HfSnTaSe6 [R3] | DFT-LDA (remark: doubtful: it includes the strain energy of another functional's geometry) | ΔH_mix relative to Hf2TaSe6 (R-3) and Sn2TaSe6 (R-3): 16.51 meV atom⁻¹